r²SCAN+rVV10 run on dimerized silicon (100)-(2×1) with one Si–H bond per dimer atom, reaction Si-H* + SiMe3(NHSiMe3) → Si-SiMe3* + SiMe3(NH2) (ligand exchange on a hydrogen-ended surface), computational cell spanning 1.18 nm^2 finished: change in the supercell dipole moment along the outward surface normal from the pre-reaction surface to the TS = 0.83 e Å, Hirshfeld net atomic charge of the reacting hydrogen in the activated complex = 0.10 e, Hirshfeld net atomic charge of the reacting nitrogen in the activated complex = -0.18 e, outward dipole of the supercell after the reaction and removal of any gaseous by-product, minus that of the pre-reaction surface = 0.20 e Å